Simulation summary

Q: What does r2SCAN+rVV10 give for P21/c-phase Hf0.5Zr0.5O2 with 12.5% of cation sites Gd, 6.25% of cation sites Si and 3.12% of O sites vacant to compensate charge (fully relaxed Hf13Zr13Gd4Si2O62 supercell, one special quasi-random structure)?
A: The effective coordination number of Gd is 6.7, the mean bond length of Gd is 2.299 Å, the effective coordination number of Hf is 6.5, the mean bond length of Hf is 2.121 Å, the effective coordination number of Zr is 6.2 and the mean bond length of Zr is 2.126 Å.

Task: estimate the r2SCAN+rVV10 result for anatase TiO2 co-doped with 1 Gd substituting for Ti and 1 interstitial H per 8 formula units (most stable configuration found, fully relaxed cell, P1 symmetry) (remark: not checked against measurements).
Answer: effective coordination number of Gd 5.8, largest displacement of Gd from its ideal site 0.09 Å, largest displacement of O from its ideal site 0.84 Å, mean bond length of H 0.974 Å, shortest bond of H 0.974 Å and effective coordination number of H 1

Q: What does r2SCAN+rVV10 give for Gd-doped monoclinic HfO2 (P21/c) with Gd on 6.25% of cation sites and charge-compensating vacancies on 1.56% of O sites (epitaxially strained to the (001) plane of the polar phase at +3% biaxial strain, in its own lowest-energy orientation, single Hf30Gd2O63 SQS)?
A: The effective coordination number of Gd is 6.7, the mean bond length of Gd is 2.300 Å, the effective coordination number of Hf is 6.5, the mean bond length of Hf is 2.128 Å, the effective coordination number of O is 3.4 and the mean bond length of O is 2.136 Å.

Task: estimate the r2SCAN+rVV10 result for the tetragonal P42/nmc phase of ZrO2 with Gd (6.25% of cation sites) and Ga (6.25% of cation sites), charge-balanced by vacancies on 3.12% of the O sublattice (fully relaxed Zr28Gd2Ga2O62 supercell, one special quasi-random structure).
Answer: effective coordination number of Gd 7.9, mean bond length of Gd 2.353 Å, effective coordination number of Zr 6.6, mean bond length of Zr 2.149 Å, effective coordination number of Ga 4.1 and mean bond length of Ga 1.893 Å

Task: estimate the r2SCAN+rVV10 result for Gd/Ti co-doped HfO2 (12.5/6.25 cat.%, antipolar o-phase, Pbca) with 3.12% of its O sites vacant for charge balance (fully relaxed Hf26Gd4Ti2O62 supercell, one special quasi-random structure).
Answer: effective coordination number of Gd 7.0, mean bond length of Gd 2.341 Å, effective coordination number of Hf 6.6, mean bond length of Hf 2.123 Å, effective coordination number of Ti 5.0 and mean bond length of Ti 1.947 Å

Q: What does r2SCAN+rVV10 give for P21/c-phase Hf0.5Zr0.5O2 with 12.5% of cation sites Gd, 6.25% of cation sites Ce and 3.12% of O sites vacant to compensate charge (fully relaxed Hf13Zr13Gd4Ce2O62 supercell, one special quasi-random structure)?
A: The effective coordination number of Gd is 6.7, the mean bond length of Gd is 2.307 Å, the effective coordination number of Hf is 6.4, the mean bond length of Hf is 2.119 Å, the effective coordination number of Zr is 6.5 and the mean bond length of Zr is 2.138 Å.

Task: estimate the r2SCAN+rVV10 result for cation–anion co-doped tetragonal Hf0.5Zr0.5O2 (P42/nmc) with Gd on 3.12% of cation sites and F on 1.56% of anion sites (fully relaxed Zr16Hf15GdO63F supercell, one special quasi-random structure).
Answer: effective coordination number of Gd 7.6, mean bond length of Gd 2.306 Å, effective coordination number of Hf 6.5, mean bond length of Hf 2.138 Å, effective coordination number of Zr 6.7 and mean bond length of Zr 2.154 Å

Task: estimate the r2SCAN+rVV10 result for gadolinium-doped tetragonal ZrO2 (space group P42/nmc) with Gd on 6.25% of its cation sites and compensating vacancies on 1.56% of its O sites (epitaxially strained to the (001) plane of the polar phase at +2% biaxial strain, in its own lowest-energy orientation, single Zr30Gd2O63 SQS) (remark: the tetragonal cell is distorted, and is tetragonal only on average).
Answer: effective coordination number of Gd 7.6, mean bond length of Gd 2.365 Å, effective coordination number of Zr 6.1, mean bond length of Zr 2.133 Å, effective coordination number of O 3.1 and mean bond length of O 2.143 Å

Task: estimate the r2SCAN+rVV10 result for gadolinium-doped tetragonal Hf0.5Zr0.5O2 (space group P42/nmc) with Gd on 6.25% of its cation sites and compensating vacancies on 1.56% of its O sites (epitaxially strained to the (001) plane of the polar phase at +1% biaxial strain, in its own lowest-energy orientation, single Hf15Zr15Gd2O63 SQS) (remark: the tetragonal cell is distorted, and is tetragonal only on average).
Answer: effective coordination number of Gd 7.5, mean bond length of Gd 2.359 Å, effective coordination number of Hf 6.3, mean bond length of Hf 2.129 Å, effective coordination number of Zr 6.1 and mean bond length of Zr 2.135 Å

Task: estimate the r2SCAN+rVV10 result for Gd-doped monoclinic HfO2 (P21/c) with Gd on 12.5% of cation sites and charge-compensating vacancies on 3.12% of O sites (epitaxially strained to the (001) plane of the polar phase at +2% biaxial strain, in its own lowest-energy orientation, single Hf28Gd4O62 SQS).
Answer: effective coordination number of Gd 6.6, mean bond length of Gd 2.304 Å, effective coordination number of Hf 6.5, mean bond length of Hf 2.120 Å, effective coordination number of O 3.3 and mean bond length of O 2.135 Å

Q: What does r2SCAN+rVV10 give for a rutile cell of 8 TiO2 formula units with substitution of 1 Gd for Ti and 1 F for O (most stable configuration found, fully relaxed cell, P1 symmetry) (remark: not checked against measurements)?
A: The effective coordination number of Gd is 5.9, the largest displacement of Gd from its ideal site is 0.20 Å, the largest displacement of O from its ideal site is 0.37 Å and the largest displacement of F from its ideal site is 0.08 Å.

Q: What does r2SCAN+rVV10 give for polar orthorhombic (Pca21) Hf0.5Zr0.5O2 with Gd on 12.5% of the cation sites and compensating vacancies on 3.12% of the O sites ((001) film at -2% biaxial strain, one quasi-random Hf14Zr14Gd4O62 cell)?
A: The effective coordination number of Gd is 6.8, the mean bond length of Gd is 2.304 Å, the effective coordination number of Hf is 6.5, the mean bond length of Hf is 2.108 Å, the effective coordination number of Zr is 6.6 and the mean bond length of Zr is 2.130 Å.

Task: estimate the r2SCAN+rVV10 result for monoclinic (P21/c) Hf0.5Zr0.5O2 with La on 3.12% of the cation sites, Gd on 3.12% of the cation sites and compensating vacancies on 1.56% of the O sites (stress-free, one quasi-random Hf15Zr15LaGdO63 cell).
Answer: effective coordination number of Gd 6.8, mean bond length of Gd 2.282 Å, effective coordination number of O 3.4 and mean bond length of O 2.139 Å